Compound; Space group; Functional; Directional harmonic mean hole mass ⟨1/mh*⟩⁻¹ [m_0]
ZrSnS4; #74; mBJ; 0.917